| Crystal | Space group | Case | Theory | Remark | Result |
|---|---|---|---|---|---|
| ordered HfRu2Sn0.25Ge0.75 | Pm-3m | - | PET-OMat-S (machine-learned potential) | - | lowest optical phonon at the zone centre (negative if imaginary) 110.8 cm⁻¹ |
| CuAuZr4 | I422 | - | SevenNet-l3i5 (machine-learned potential) | - | lowest optical phonon at the zone centre (negative if imaginary) 56.81 cm⁻¹ |
| SrLiSeF | P4/nmm | - | DFT (PBEsol) | - | lowest optical phonon at the zone centre (negative if imaginary) 85.60 cm⁻¹; mean electronic relative permittivity 4.218; long-wavelength refractive index (mean over directions) 2.054; birefringence (extraordinary less ordinary index) -0.137 |
| Zr2LaKO6 | C2/m | - | SevenNet-l3i5+D3(BJ) (machine-learned potential) | - | lowest optical phonon at the zone centre (negative if imaginary) -31.65 cm⁻¹ |
| Lu3O8 | P-62m | lattice fixed to that of U3O8 | DFT (PBEsol) | - | lowest optical phonon at the zone centre (negative if imaginary) -170.5 cm⁻¹ |
| Ta2Au9Ni | P4/mmm | - | r2SCAN meta-GGA | - | lowest optical phonon at the zone centre (negative if imaginary) -44.54 cm⁻¹ |
| Ga5IrZr | P4/mmm | - | MACE-MPA-0 (machine-learned potential) | - | lowest optical phonon at the zone centre (negative if imaginary) 71.39 cm⁻¹ |
| NiV2TiSi2 | R-3m | - | PET-OMat-S (machine-learned potential) | - | lowest optical phonon at the zone centre (negative if imaginary) 166.2 cm⁻¹ |
| PbCa2Ba | Cmcm | - | HSE06 hybrid DFT | - | lowest optical phonon at the zone centre (negative if imaginary) 46.74 cm⁻¹ |
| willemite-type Zn2GeO4 | - | -3% axial strain in the [0001] direction | DFT (PBEsol) | - | lowest optical phonon at the zone centre (negative if imaginary) 61.48 cm⁻¹ |
| Pd6Co | C2/m | - | EAM (force field) | - | lowest optical phonon at the zone centre (negative if imaginary) 94.45 cm⁻¹ |
| AlIrVLi | F-43m | - | DFT-LDA | - | lowest optical phonon at the zone centre (negative if imaginary) 224.8 cm⁻¹ |
| IrTa7 | Im-3m | - | HSE12s | - | lowest optical phonon at the zone centre (negative if imaginary) 72.60 cm⁻¹ |
| Ni6RhFe | Fmmm | - | MACE-MPA-0 (machine-learned potential) | - | lowest optical phonon at the zone centre (negative if imaginary) 117.6 cm⁻¹ |
| CrAl2TeO8 | Cmmm | - | PET-OMat-S (machine-learned potential) | - | lowest optical phonon at the zone centre (negative if imaginary) 118.8 cm⁻¹ |
| SnNbHfS6 | R3 | - | r2SCAN+rVV10 | - | lowest optical phonon at the zone centre (negative if imaginary) 49.33 cm⁻¹ |
| Co5Ge | Cmmm | - | MACE-MPA-0 (machine-learned potential) | - | lowest optical phonon at the zone centre (negative if imaginary) 118.3 cm⁻¹ |
| MgMnCuPt | F-43m | - | DFT (PBEsol) | not the ground state | lowest optical phonon at the zone centre (negative if imaginary) 112.0 cm⁻¹ |
| Ga4Ca2Sr | Immm | - | SevenNet-0 (machine-learned potential) | - | lowest optical phonon at the zone centre (negative if imaginary) 50.62 cm⁻¹ |
| Ni3Co | I4/mmm | - | MEAM (force field) | - | lowest optical phonon at the zone centre (negative if imaginary) 151.3 cm⁻¹ |
| tetragonal CHN | - | at 2 GPa | r2SCAN+D3(BJ) | - | lowest optical phonon at the zone centre (negative if imaginary) 266.2 cm⁻¹ |
| HgAl4P4Te | R3m | - | MACE-MPA-0 (machine-learned potential) | - | lowest optical phonon at the zone centre (negative if imaginary) 24.30 cm⁻¹ |
| SnGa3Co4 | R-3m | - | MACE-MPA-0 (machine-learned potential) | - | lowest optical phonon at the zone centre (negative if imaginary) 93.68 cm⁻¹ |
| Lu4GeAsSe2 | P2/m | - | PET-OMat-S (machine-learned potential) | - | lowest optical phonon at the zone centre (negative if imaginary) 64.89 cm⁻¹ |
| Sc5IrIn4 | P4/mmm | - | MACE-MPA-0 (machine-learned potential) | - | lowest optical phonon at the zone centre (negative if imaginary) 42.11 cm⁻¹ |
| Sc5S6 | C2/m | - | PET-OMat-S (machine-learned potential) | - | lowest optical phonon at the zone centre (negative if imaginary) 144.8 cm⁻¹ |
| Ru12FeMn3 | Im-3m | - | MACE-MPA-0 (machine-learned potential) | - | lowest optical phonon at the zone centre (negative if imaginary) 96.20 cm⁻¹ |
| Cr3Si | Fm-3m | - | MACE-MPA-0 (machine-learned potential) | - | lowest optical phonon at the zone centre (negative if imaginary) 140.4 cm⁻¹ |
| Mn2FeCoP4 | I-4 | - | SevenNet-0 (machine-learned potential) | doubtful: it relaxed to a cell whose proportions differ from the given one's by over 8% | lowest optical phonon at the zone centre (negative if imaginary) -80.60 cm⁻¹ |
| Ni3Co2Hf3 | P-62m | - | SevenNet-0 (machine-learned potential) | doubtful: it relaxed to a cell whose proportions differ from the given one's by over 8% | lowest optical phonon at the zone centre (negative if imaginary) 77.41 cm⁻¹ |
| Cd2Au2La | I4/mmm | - | HSE06 hybrid DFT | - | lowest optical phonon at the zone centre (negative if imaginary) 54.86 cm⁻¹ |
| ordered Hg0.2Zn0.8S0.4Te0.6 | R3m | - | Stillinger-Weber (force field) | - | lowest optical phonon at the zone centre (negative if imaginary) 32.56 cm⁻¹ |